We ran ωB97M-V/SMD//B3LYP-D4 on the aqueous-phase H₂O₂ oxidation of the Si(SiH₃)F₂-SiH₃ cluster model of Si at its Si-Si bond (with 6 extra water molecules treated explicitly, 1 mol L⁻¹ etchant, oxidation via a multistep mechanism) (remark: this method missed its lab check) and found that its ΔE_elec of the reactant complex vs. separated reactants is -31.9 kJ/mol, its ΔE_elec of TS1 (Si–O formation, H transfer) vs. separated reactants is -24.8 kJ/mol, its electronic energy of INT (adduct) relative to infinitely separated reactants is -30.2 kJ/mol, its electronic energy of the second transition state relative to the separated reactants (Si-O forms, Si-Si breaks, O-O breaks and 2 H transfers) is 6.8 kJ/mol and its electronic energy of the post-reactive complex measured from the reactants at infinite separation is -583.4 kJ/mol.
When solution-phase oxidation of the Si-Si linkage of SiH₃-SiH₃ (a molecular cluster representing silicon) by H₂O₂ in water (with 2 extra water molecules treated explicitly, 1 mol L⁻¹ etchant, oxidation via a multistep mechanism) is calculated with ωB97M-V/SMD//B3LYP-D4 (remark: this method missed its lab check), the ΔE_elec of the reactant complex vs. separated reactants is -13.5 kJ/mol, the ΔE_elec of TS1 (Si-O formation) vs. separated reactants is 76.6 kJ/mol, the bond-intact intermediate electronic energy relative to separated reactants is 69.9 kJ/mol, the electronic energy of the second transition state relative to the separated reactants (Si-O forms, Si-Si breaks and O-O breaks) is 80.8 kJ/mol and the electronic energy of the post-reactive complex measured from the reactants at infinite separation is -524.1 kJ/mol.
When the attack of H₃PO₄(aq) that breaks the Si–N bond of Si(NH₂)₂(OH)-NHSiH₃ (a cluster representing silicon nitride) (microsolvated by 2 extra waters, 1 mol/L etchant, associative route) is calculated with ωB97M-V/SMD//B3LYP-D4 (remark: this method missed its lab check), the ΔE_elec of the reactant complex vs. separated reactants is -84.3 kJ/mol, the ΔE_elec of TS1 (Si–O formation, H transfer) vs. separated reactants is -71.8 kJ/mol, the electronic energy of the first intermediate (adduct) relative to the separated reactants is -148.6 kJ/mol, the ΔE_el(TS2, Si–O formation) vs. separated reactants is -109.0 kJ/mol, the relative electronic energy of the second intermediate (adduct, separated reactants set to zero) is -124.6 kJ/mol and the relative electronic energy of TS3 (transfer of 2 H, separated reactants = 0) is -92.8 kJ/mol.
We ran ωB97M-V/SMD//B3LYP-D4 on the aqueous cleavage of the Ge-Ge bond of Ge(GeH3)2F-GeH3 (a cluster model of germanium) by OH⁻ (3 further explicit waters, etchant at 1 mol/L, associative path) (remark: this method missed its lab check) and found that its ΔE_elec of the reactant complex vs. separated reactants is -36.1 kJ/mol, its electronic energy of the first intermediate (adduct) relative to the separated reactants is -73.1 kJ/mol, its electronic energy of the second intermediate (bond cleaved, new group on the central atom) relative to the separated reactants is -12.2 kJ/mol, its ΔE_el of the H-transfer transition state TS3 vs. separated reactants is 29.3 kJ/mol and its electronic energy of the post-reactive complex measured from the reactants at infinite separation is -50.3 kJ/mol.
We ran ωB97M-V/SMD//B3LYP-D4 on HF-induced Si–H bond breaking in the silicon model cluster SiH(SiH₃)F–H in water (microsolvated by 3 extra waters, 1 mol/L etchant, associative route) (remark: this method missed its lab check) and found that its ΔE_elec of the reactant complex vs. separated reactants is -24.9 kJ/mol, its ΔE_elec of TS1 (Si–F formation, H transfer) vs. separated reactants is -21.0 kJ/mol, its electronic energy of INT (adduct) relative to infinitely separated reactants is -25.1 kJ/mol, its electronic energy of the second transition state (Si–H bond breaking with hydrogen transfer) with respect to the isolated reactants is 20.4 kJ/mol and its electronic energy of the post-reactive complex measured from the reactants at infinite separation is -97.4 kJ/mol.
When Sn–O bond cleavage in Sn(CH₃)₂(OH)-OSn(OH)₂CH₃ (tin-oxo photoresist cluster model) by H₃PO₄ in aqueous solution (3 additional explicit water molecules, 1 M etchant, pathway in which the metal first binds the incoming group) is calculated with ωB97M-V/SMD//B3LYP-D4 (remark: this method missed its lab check; includes the metal's uptake of water; the metal may hold too few waters; forms with a further bridge, which can be much lower, were left out), the ΔE_elec of the reactant complex vs. separated reactants is -119.8 kJ/mol, the electronic energy of the first transition state relative to the separated reactants (Sn-O forms and Sn-O breaks) is -97.5 kJ/mol, the E_el(intermediate) − E_el(separated reactants) with the bond intact and a new non-H2O ligand on the metal is -130.3 kJ/mol and the electronic energy of the post-reactive complex measured from the reactants at infinite separation is -128.6 kJ/mol.
When aqueous-phase rupture of the Si–Ge linkage in SiH(GeH₃)(OH)-GeH₃, a cluster mimicking SiGe, by HF₂⁻ in the presence of NH₄⁺ (3 more waters included explicitly, 1 mol dm⁻³ etchant with its components already associated, proceeds associatively) is calculated with ωB97M-V/SMD//B3LYP-D4 (remark: this method missed its lab check), the ΔE_elec of the reactant complex vs. separated reactants is -41.5 kJ/mol, the ΔE_elec of TS1 (Si-F formation) vs. separated reactants is -10.5 kJ/mol, the electronic energy of the first intermediate (adduct) relative to the separated reactants is -24.3 kJ/mol, the electronic energy of TS2 (Si-Ge bond cleavage) relative to the separated reactants is -5.2 kJ/mol, the electronic energy of the second intermediate (bond cleaved, new group on the central atom) relative to the separated reactants is -10.8 kJ/mol and the relative electronic energy of TS3 (transfer of 3 H, separated reactants = 0) is 3.3 kJ/mol.
We ran ωB97M-V/SMD//B3LYP-D4 on OH⁻-mediated Ge–Se bond scission in the GeSe model cluster GeH₂(OH)-SeGeH₃ in water (extra explicit H2O: 3, etchant: 1 mol/L, pathway: direct, no adduct) (remark: this method missed its lab check) and found that its ΔE_elec of the reactant complex vs. separated reactants is -59.2 kJ/mol, its ΔE(TS) from separated reactants, Ge–O formation, Ge–Se cleavage, H transfer is -23.1 kJ/mol and its electronic energy of the post-reactive complex measured from the reactants at infinite separation is -96.1 kJ/mol.